| crystal | case | method | remark | result |
|---|---|---|---|---|
| In-Zn-O in the amorphous phase (In:Zn at. ratio 5:1) | O atom (bonded to 4 In; 2.73 Å from the defect) at interstitial H (charge -1; as H on metal; nearest metals In at 1.9 Å, In at 2.3 Å, Zn at 2.6 Å, Zn at 2.9 Å and In at 3.2 Å) | HSE06 on r²SCAN geometries | such values missed their lab check; a learned potential made the glass; usually not the lowest form at this charge | quadrupole coupling C_Q of ¹⁷O -2.00 MHz |
| amorphous InGaZnO4 generated with a cooling rate of 270 K/ps | O atom (bonded to 1 In, 1 Ga and 2 Zn; 3.67 Å from the defect) at an O vacancy (charge 0; the missing O was bonded to 2 In and 1 Ga; nearest metals Ga at 1.6 Å, In at 1.7 Å, In at 2.5 Å, In at 3.5 Å and In at 3.5 Å) | LAK on r²SCAN geometries | such values missed their lab check; a learned potential made the glass | quadrupole coupling C_Q of ¹⁷O -1.83 MHz |
| amorphous In-Ga-Zn-O (In:Ga:Zn = 3:1:1) | O atom (bonded to 4 In; 2.93 Å from the defect) at interstitial H (charge -1; as a hydroxyl; nearest metals In at 2.7 Å, In at 2.8 Å, In at 2.9 Å, In at 3.0 Å and Zn at 3.1 Å) | r²SCAN | such values missed their lab check; a learned potential made the glass; metals trap two of the electrons, and in HSE06 such forms are almost never as stable as charge +1; includes a lasting rearrangement of the glass | quadrupole coupling C_Q of ¹⁷O 2.57 MHz; field-gradient asymmetry η 0.31 |
| amorphous In-Ga oxide (In:Ga = 1:5) | O atom (bonded to 2 In and 2 Ga; 3.72 Å from the defect) at interstitial H (charge -1; as a hydroxyl; nearest metals Ga at 2.3 Å, Ga at 2.4 Å, In at 2.6 Å, Ga at 2.8 Å and Ga at 3.0 Å) | r²SCAN | such values missed their lab check; a learned potential made the glass; metals trap two of the electrons, and in HSE06 such forms are almost never as stable as charge +1 | quadrupole coupling C_Q of ¹⁷O 1.29 MHz; field-gradient asymmetry η 0.42 |
| In2O3 in the amorphous state | O atom (bonded to 3 In; 2.93 Å from the defect) at an O vacancy holding one H (charge +1; as H on metal; the missing O was bonded to 3 In; nearest metals In at 2.2 Å, In at 2.2 Å, In at 2.3 Å, In at 3.8 Å and In at 3.8 Å) | HSE06 on r²SCAN geometries | such values missed their lab check; a learned potential made the glass | quadrupole coupling C_Q of ¹⁷O 5.35 MHz |
| amorphous In-Ga-Zn-O (In:Ga:Zn = 5:1:6) | O atom (bonded to 1 In and 3 Zn at 1.98 to 2.12 Å), pristine, quenched model 4 | r²SCAN | such values missed their lab check; a learned potential made the glass | quadrupole coupling C_Q of ¹⁷O 2.90 MHz; field-gradient asymmetry η 0.50 |
| In-Zn-O in the amorphous phase (In:Zn at. ratio 1:3) | O atom (bonded to 1 In and 4 Zn at 1.98 to 2.40 Å), pristine, quenched model 2 | HSE06 on r²SCAN geometries | such values missed their lab check; a learned potential made the glass | quadrupole coupling C_Q of ¹⁷O 2.30 MHz |
| amorphous In-Ga-Zn oxide (In:Ga:Zn = 1:1:2) | O atom (bonded to 2 In and 1 Ga; 3.05 Å from the defect) at interstitial H (charge -1; as H on metal; nearest metals Ga at 1.7 Å, In at 1.9 Å, Zn at 2.7 Å, In at 3.1 Å and Zn at 3.2 Å) | HSE06 on r²SCAN geometries | such values missed their lab check; a learned potential made the glass; usually not the lowest form at this charge | quadrupole coupling C_Q of ¹⁷O 4.33 MHz |
| In-Zn-O in the amorphous phase (In:Zn at. ratio 1:1) | O atom (bonded to 2 In and 1 Zn; 2.74 Å from the defect) at interstitial H (charge +1; as a hydroxyl; nearest metals Zn at 2.5 Å, Zn at 2.6 Å, Zn at 2.6 Å, Zn at 2.7 Å and Zn at 2.7 Å) | r²SCAN | such values missed their lab check; a learned potential made the glass; the structure isn't a minimum in HSE06; includes a lasting rearrangement of the glass | quadrupole coupling C_Q of ¹⁷O 4.76 MHz; field-gradient asymmetry η 0.82 |
| amorphous In-Ga oxide (In:Ga = 3:1) | O atom (bonded to 4 In at 2.13 to 2.53 Å), defect-free, quenched sample 1 | r²SCAN with semicore states | such values missed their lab check; a learned potential made the glass | quadrupole coupling C_Q of ¹⁷O 2.50 MHz |
| amorphous In-Ga-Zn-O (In:Ga:Zn = 5:1:3) | O atom (bonded to 2 In and 2 Zn at 1.94 to 2.14 Å), pristine, quenched model 3 | HSE06 on r²SCAN geometries | such values missed their lab check; a learned potential made the glass | quadrupole coupling C_Q of ¹⁷O 2.35 MHz |
| amorphous In-Ga-Zn-O (In:Ga:Zn = 1:1:4) | O atom (bonded to 1 In, 1 Ga and 1 Zn; 2.72 Å from the defect) at an O vacancy holding one H (charge -1; as H on metal; the missing O was bonded to 1 Ga and 2 Zn; nearest metals Ga at 1.9 Å, Zn at 2.0 Å, Zn at 2.5 Å, Zn at 3.5 Å and Zn at 3.6 Å) | HSE06 on r²SCAN geometries | such values missed their lab check; a learned potential made the glass; metals trap two of the electrons, and in HSE06 such forms are almost never as stable as charge +1; includes a lasting rearrangement of the glass | quadrupole coupling C_Q of ¹⁷O 5.48 MHz |